rigid-ion Morse (force field) gives orthorhombic ordered Sn<sub>0.5</sub>Si<sub>0.5</sub>O<sub>2</sub> (Cmmm) (+6.75% shear strain between [100] and [010]) a min. optical phonon freq. at Γ (imag. as negative) of -215.9 cm-1.
PBEsol+D3(BJ) predicts that diamond (C) (+3% biaxial strain in the (110) plane) has a min. optical phonon freq. at Γ (imag. as negative) of 1207 cm-1.
DFT-PBEsol gives cubic ordered Sc<sub>0.25</sub>Ga<sub>0.75</sub>N (Pm-3m) (+1.5% biaxial strain in the (110) plane, other dimensions held) a min. optical phonon freq. at Γ (imag. as negative) of 67.82 cm-1.
DFT (LDA) gives monoclinic AgIn (C2/m) (-1.5% biaxial strain in the (001) plane) a min. optical phonon freq. at Γ (imag. as negative) of 68.10 cm-1.
PET-OMAD-S (machine-learned potential) predicts that Al8P7As (R3m) has a min. optical phonon freq. at Γ (imag. as negative) of 44.31 cm-1.
SevenNet-l3i5 (machine-learned potential) predicts that cubic LiLaHfTiO<sub>6</sub> (F-43m) has a min. optical phonon freq. at Γ (imag. as negative) of -212.4 cm-1.
PET-OMat-S (machine-learned potential) predicts that a sheet of In2TeSe has a min. optical phonon freq. at Γ (imag. as negative) of 33.43 cm-1.
PET-OMat-S (machine-learned potential) predicts that monoclinic In<sub>2</sub>BiSbS<sub>4</sub> (C2/m) has a min. optical phonon freq. at Γ (imag. as negative) of -25.01 cm-1.
DFT (LDA) predicts that trigonal GeBi<sub>2</sub>In<sub>2</sub>S<sub>7</sub> (P-3m1) has a min. optical phonon freq. at Γ (imag. as negative) of -110.1 cm-1.
PET-OMat-S (machine-learned potential) gives rhombohedral CoNiSi<sub>2</sub>As<sub>2</sub> (R3m) (remark: doubtful: it relaxed to a cell whose proportions differ from the given one's by over 8%) a min. optical phonon freq. at Γ (imag. as negative) of 64.99 cm-1.
DFT-PBE gives CdZn3S4 (P3m1) (+1.6% uniaxial strain along [0001]) a min. optical phonon freq. at Γ (imag. as negative) of 43.69 cm-1 and a mean electronic dielectric constant ε<sub>∞</sub> of 6.008.
PET-OMAD-S (machine-learned potential) gives TiMoCu6 (Pmm2) a min. optical phonon freq. at Γ (imag. as negative) of 101.7 cm-1.